Calculated properties

Within rVV10, a neutral Se vacancy (site 2 of 3) in Mo3VS5Se3 (P3m1) (36-atom cell) is found to have a mean density of states in a window of roughly ±0.4 eV centred on E_F of 0.199 states/eV per atom, a spin polarisation near the Fermi level of -23.26 %, a net spin magnetic moment per cell of 2.49 μB and a largest single-site spin moment (m_max) of 0.755 μB.
Within HSE06, the point defect Nb(Ti) in Ti₂OF₅ (#44) (1 in 8) (remark: doubtful: the cells may differ in a second way, such as a distortion that only some of them made, so their differences needn't come from the stated change) is found to have a mean density of states in a window of roughly ±0.4 eV centred on E_F of 0.009 states/eV per atom and a largest single-site spin moment (m_max) of 0.736 μB.
LaCoIrGe₂ (#119) was studied in r²SCAN, where its mean density of states in a window of roughly ±0.4 eV centred on E_F equals 0.543 states/eV per atom.
Within optB88-vdW, the neutral point defect V(In) (site 5 of 6) in In₆GaTe₄Se₃ (#8) (42-atom cell) is found to have a mean density of states in a window of roughly ±0.4 eV centred on E_F of 0.361 states/eV per atom.
Within HSE06, AuCu₁₄Al (#38) is found to have a mean density of states in a window of roughly ±0.4 eV centred on E_F of 0.230 states/eV per atom.
Within HISS, Pd₁₃In₃ (#38) is found to have a mean density of states in a window of roughly ±0.4 eV centred on E_F of 0.401 states/eV per atom.
Within optB88-vdW, SrNiSi₃ (#107) is found to have a mean density of states in a window of roughly ±0.4 eV centred on E_F of 0.330 states/eV per atom.
NbNiSi₂ (#129) was studied in LDA, where its mean density of states in a window of roughly ±0.4 eV centred on E_F equals 0.584 states/eV per atom and its largest single-site spin moment (m_max) equals 0.000 μB.
The neutral point defect Zr(Cu) in Zr₂CuP (#38) (28-atom cell) was studied in r²SCAN, where its mean density of states in a window of roughly ±0.4 eV centred on E_F equals 0.563 states/eV per atom.
Co₇Pd₃ (#187) was studied in HSE06, where its mean density of states in a window of roughly ±0.4 eV centred on E_F equals 0.428 states/eV per atom, its spin polarisation near the Fermi level equals -44.11 % and its largest single-site spin moment (m_max) equals 2.253 μB.
The point defect Zr(Ru) in L12 NbRu₃ (#221) (1 in 24) was studied in HSE12, where its mean density of states in a window of roughly ±0.4 eV centred on E_F equals 0.738 states/eV per atom.
Within r²SCAN+rVV10+SOC, the point defect Sb(Ta) in TaWN₂ (#36) (1 in 8) is found to have a mean density of states in a window of roughly ±0.4 eV centred on E_F of 0.344 states/eV per atom.
TaNb5Mo6 (C2/m) was studied in rev-vdW-DF2, where its mean density of states in a window of roughly ±0.4 eV centred on E_F equals 0.710 states/eV per atom.
The neutral point defect V(Ge) in SrRhGe₂Si (#107) (25-atom cell) was studied in r²SCAN+D3(BJ), where its mean density of states in a window of roughly ±0.4 eV centred on E_F equals 0.405 states/eV per atom.
Within BEEF-vdW, CuAl₃ (#164) is found to have a mean density of states in a window of roughly ±0.4 eV centred on E_F of 0.359 states/eV per atom.
MnZnSnSe₄ (#74) was studied in PBEsol, where its mean density of states in a window of roughly ±0.4 eV centred on E_F equals 0.424 states/eV per atom, its spin polarisation near the Fermi level equals 19.81 % and its largest single-site spin moment (m_max) equals 3.449 μB.
Within r²SCAN+SOC, Sr2Pd2Au2As2BiSb (Imma) is found to have a mean density of states in a window of roughly ±0.4 eV centred on E_F of 0.405 states/eV per atom.
ZrPdAl5 (P4/mmm) was studied in vdW-DF-cx, where its mean density of states in a window of roughly ±0.4 eV centred on E_F equals 0.392 states/eV per atom.
Within r²SCAN, ordered Ta₀.₅Nb₀.₅CrMo₄ (#12) is found to have a mean density of states in a window of roughly ±0.4 eV centred on E_F of 0.562 states/eV per atom, a modulus of rigidity (Hill average) of 111.2 GPa, a Young's modulus (Voigt–Reuss–Hill average) of 290.9 GPa, a highest zone-center phonon frequency of the computed cell of 287.5 cm⁻¹, an enthalpy of mixing ΔH_mix from the Cmmm end members NbCrMo₄ and TaCrMo₄ of 0.021 meV atom⁻¹ and a Poisson's ratio (Voigt–Reuss–Hill average) of 0.308.
Nb substituting for Sc in ScAg3Al2 (P63/mmc) (1 in 6) was studied in r²SCAN, where its mean density of states in a window of roughly ±0.4 eV centred on E_F equals 0.420 states/eV per atom.
The point defect Pd(Ni) (next to 2 Au and 10 Ni) in Ni₈Au (#139) (4.17% Pd) was studied in r²SCAN+rVV10, where its mean density of states in a window of roughly ±0.4 eV centred on E_F equals 1.153 states/eV per atom, its spin polarisation near the Fermi level equals -75.05 %, its net spin magnetic moment per cell equals 17.89 μB and its largest single-site spin moment (m_max) equals 0.843 μB.
The neutral point defect Ta(Ti) in Ta₂TiC₃ (#164) (48-atom cell) was studied in PBEsol, where its mean density of states in a window of roughly ±0.4 eV centred on E_F equals 0.311 states/eV per atom.
The point defect Sn(Al) in Cu₂ZnAlSe₄ (#121) (1 in 4) was studied in SCAN+rVV10, where its mean density of states in a window of roughly ±0.4 eV centred on E_F equals 0.453 states/eV per atom.
Within optB88-vdW, the neutral point defect Nᵢ in Mg₂TiSn (#123) (32-atom cell) is found to have a mean density of states in a window of roughly ±0.4 eV centred on E_F of 0.722 states/eV per atom.
Within vdW-DF, the point defect Ru(Ir) in Ba₂Ir₃O₉ (#197) (1 in 6) is found to have a mean density of states in a window of roughly ±0.4 eV centred on E_F of 0.555 states/eV per atom.
A neutral Sb-on-Bi antisite in BaZnBiSb (C2/m) (32-atom cell) was studied in r²SCAN+D3(BJ), where its mean density of states in a window of roughly ±0.4 eV centred on E_F equals 0.199 states/eV per atom.
Within optB88-vdW, the point defect Zr(Ta) (next to 5 Al, 7 Cu, 3 Ta and 1 W) in Ta₃WCu₄Al₄ (#8) (11.1% Zr) (remark: doubtful: the average over energy may be far from the value at the Fermi level itself, and can even change the other way) is found to have a mean density of states in a window of roughly ±0.4 eV centred on E_F of 0.477 states/eV per atom.
Within BEEF-vdW, the point defect Hg(Zn) in Cu₆Zn (#148) (1 in 4) is found to have a mean density of states in a window of roughly ±0.4 eV centred on E_F of 0.292 states/eV per atom.
Within PBEsol, the neutral point defect V(In) in Pt₂CuIn (#139) (32-atom cell) is found to have a mean density of states in a window of roughly ±0.4 eV centred on E_F of 0.356 states/eV per atom.
Nb substituting for V in TiV2Co9 (P4/mmm) (1 in 8) was studied in r²SCAN, where its mean density of states in a window of roughly ±0.4 eV centred on E_F equals 0.908 states/eV per atom.
Pd₂ZnIn (#225) was studied in PBEsol, where its mean density of states in a window of roughly ±0.4 eV centred on E_F equals 0.349 states/eV per atom.
Within r²SCAN, ordered Ga₀.₅Al₀.₅As (#8) is found to have a mean density of states in a window of roughly ±0.4 eV centred on E_F of 0.345 states/eV per atom.